DFT (LDA) run on LiAl5O8 in P4332, neutral O interstitial, 56-atom cell, from the pure elements (remark: doubtful: it includes the strain energy of another functional's geometry) finished: energy of formation = 2.15 eV
BEEF-vdW run on SrRhGe3 in I4mm, tetragonal, neutral Ge vacancy (4-fold site), pure-element reservoirs, 25-atom supercell (remark: doubtful: it includes the strain energy of another functional's geometry) finished: energy of formation = 1.38 eV
DFT (r2SCAN) run on Hf4SiN3 in P63/mmc, hexagonal, neutral C at an interstitial site, pure-element reservoirs, 48-atom supercell finished: energy of formation = 0.01 eV
DFT (r2SCAN) run on MgVSiO5 in Cc, monoclinic, neutral Si-on-vanadium antisite defect, pure-element reservoirs, 32-atom supercell finished: energy of formation = -0.27 eV